crystal  symmetry  case  method  remark  result
In-Ga-Zn oxide (amorphous, 1:3:2 metal atomic ratio)  -  Ga atom (bonded to 4 O at 1.84 to 1.88 Å), pristine, quenched model 8  r²SCAN with semicore states  such values missed their lab check; a learned potential made the glass  quadrupole coupling C_Q of ⁷¹Ga 19.8 MHz
m-hafnium oxide  -  nearest-neighbor Sr_{Hf}–Cu_{i} pair, charge +2, spin 1/2, about C1 symmetry, nucleus: Sr with 7 O at 2.28 to 2.53 Å, part of the defect, 2.37 Å from the atom with the most spin  r²SCAN on HSE06 geometries  the isotropic part lacks core polarization  isotropic ⁸⁷Sr hyperfine coupling a -22.6 MHz; axial ⁸⁷Sr hyperfine coupling b (A∥ = a + 2b) -5.91 MHz
magnesium oxide  -  nearest-neighbor B_{Mg}–F_{O} pair, charge +2, Cs symmetry, local vibrational mode: the 3rd highest of 4, mostly of atoms other than the defect's B and F  r²SCAN  its lab check passed, but had no case like this  isotope shift of the harmonic wavenumber (¹⁰B in place of ¹¹B at the defect's B) 2.2 cm-1
COOH adsorbed on Ir(100)  -  -  RPBE//rev-vdW-DF2  the same calculation in rev-vdW-DF2 missed its lab check  formation energy (against H2O(g), CH4(g) and H2(g)) 1.65 eV
Nd-doped monoclinic ZrO2 (P21/c) with Nd on 6.25% of cation sites and charge-compensating vacancies on 1.56% of O sites  -  0% biaxial strain relative to the polar phase's (001) plane, lowest-energy orientation for this phase, one Zr30Nd2O63 SQS cell  HSE06 on r²SCAN+rVV10 geometries  not checked against measurements  energy relative to the polar Pca21 film -31.5 meV per formula unit
amorphous InGaO_x (In/Ga = 2/1)  -  Ga atom (bonded to 4 O; 3.10 Å from the defect) at interstitial H (charge -1; as H on metal; nearest metals In at 1.9 Å, In at 2.3 Å, Ga at 3.0 Å, Ga at 3.1 Å and In at 3.2 Å)  HSE06 on r²SCAN geometries  such values missed their lab check; a learned potential made the glass; usually not the lowest form at this charge  quadrupole coupling C_Q of ⁷¹Ga 22.7 MHz
Si(100)-(2×1), with one NH2 and one H on each dimer, and every NH2 on the same side of the row  -  band of the C-H stretch of CH2 bonded to C and N (the lower in wavenumber of 2 such; 3 modes per cell) at the reacting site after the step N-H* + Hf(NEtMe)4 → N-Hf(NEtMe)3* + HNEtMe, 1.2 nm² cell  PBEsol  not checked against measurements; the product may have lower forms  infrared intensity (per cell, field normal to the surface) 49 km/mol
polar orthorhombic (Pca21) Hf0.5Zr0.5O2 with Ba on 3.12% of the cation sites and compensating vacancies on 1.56% of the O sites  -  clamped to the polar phase's (111) plane at +3% biaxial strain, in its own lowest orientation, one quasi-random Zr16Hf15BaO63 cell  HSE06 on r²SCAN+rVV10 geometries  not checked against measurements  computed band gap (counting any defect levels) 5.34 eV
NiCp(NO) adsorbed on Ni/Si-terminated NiSi(111) precovered with 7.8 Ni per nm²  -  1.16 nm² of surface per periodic cell  rev-vdW-DF2  this method missed its lab check on clean surfaces; it binds differently on the clean surface  change in adsorption energy from the clean surface (positive if weaker) -0.50 eV
one-layer CuYP2S6 sheet adopting the CuInP2S6 structure  -  coherent polarization reversal at fixed lattice  r²SCAN  not checked against measurements  switching barrier 168.33 meV per 10-atom cell
gas-phase ligand exchange W((CH3)3CN)2(N(CH3)2)2 + SiH2Cl2 → W((CH3)3CN)2(N(CH3)2)Cl + SiH2ClN(CH3)2  -  -  transition-state theory with Eckart tunneling on r²SCAN-D4//ωB97X-D3(BJ)  not checked against measurements; overstated, as the saddle lies below the reactants  log10 of the rate constant in cm³ molecule⁻¹ s⁻¹ (100 °C, high-pressure limit) -19.7; log10 of the rate constant in cm³ molecule⁻¹ s⁻¹ (200 °C, high-pressure limit) -19.2; log10 of the rate constant in cm³ molecule⁻¹ s⁻¹ (300 °C, high-pressure limit) -18.8; log10 of the rate constant in cm³ molecule⁻¹ s⁻¹ (400 °C, high-pressure limit) -18.5
unfunctionalized (10-10) face of ZnO in the wurtzite structure  -  Mo atom (in ClMoO2; bonded to 2 O and Cl, and to 2 O of the surface) of reacted MoO2Cl2 (split into ClMoO2 (on O and Zn) and Cl (on Zn)), adsorption density 0.75 nm⁻²  r²SCAN ΔSCF on r²SCAN+rVV10 geometries  not checked against measurements; other products may be lower; less sure, as electrons probably drifted into a level that the hole pulls down; less sure for a transition metal in a compound  core-level Mo 3d5/2 binding-energy shift (relative to Mo bonded to 2 O and 2 Cl in gaseous MoO2Cl2) -2.44 eV; final-state (screening) part of the Mo 3d5/2 shift (relative to Mo bonded to 2 O and 2 Cl in gaseous MoO2Cl2) -1.87 eV
Si2N2O  Cmc21  C on N's site next to P on Si's site, charge +1, spin 1/2, about C1 symmetry, nucleus: O with 2 Si at 1.62 to 1.63 Å, 2.82 Å from the atom with the most spin  DD-PBE0 on HSE06 geometries  -  isotropic ¹⁷O hyperfine coupling a -5.62 MHz; axial ¹⁷O hyperfine coupling b (A∥ = a + 2b) -3.42 MHz; quadrupole coupling eQVzz/h of ¹⁷O -5.36 MHz; net spin on the atom (in its Voronoi cell) 0.019 electrons
cobalt interstitial in amorphous La2O3  -  averaged over the lowest-energy site in each cell  HSE06 on r²SCAN geometries  not checked against measurements; a learned potential made the glass; charge or spin leaves the guest in some cells; this method may prefer other sites  transition level above valence band (+1/0) 3.95 eV
aqueous cleavage of the Ge-Si bond of Ge(OH)2-Si on an edge of a ten-atom cage cut from silicon and capped with H, as on a (100) face, with Si elsewhere (a cluster model of SiGe) by F⁻  -  associative attack at 1 molar etchant, with 3 more water molecules included explicitly  ωB97M-V/C-PCM//B3LYP-D4  this method missed its lab check; no saddle was found, so a constrained structure stands in for it  Gibbs energy of the second transition state relative to the separated reactants (Ge-Si breaks, 25 °C) 80.4 kJ/mol
amorphous GaZnO_x (Ga/Zn = 5/1)  -  Ga atom (bonded to 4 O at 1.78 to 1.90 Å), pristine, quenched model 5  LAK on r²SCAN geometries  such values missed their lab check; a learned potential made the glass  quadrupole coupling C_Q of ⁷¹Ga -15.4 MHz